Computed values

HSE06 with spin-orbit coupling gives LiBi₃S₅ (C2/m, No. 12) an inversion energy by HSE06 (negative if inverted) of 1.04 eV, a band gap by HSE06 with spin-orbit coupling of 0.97 eV and a topological band gap by HSE06 of 0.00 eV.

rev-vdW-DF2 predicts that Y3CSe2 (P-3m1) has a density of 5.73 g/cm³, an energy above competing phases of 40 meV/atom and a states at Fermi level of 0.28 per eV per atom.